First-principles data

1. Ti on the Al sublattice at the Σ9 (221)[1-10] symmetric tilt GB of CsCl-ordered RuAl, substituting for Al 1.7 Å from the boundary plane, one solute atom per 0.80 nm²: r2SCAN meta-GGA (remark: not checked against measurements) segregation energy from a substitutional site in bulk RuAl (negative if bound) 0.10 eV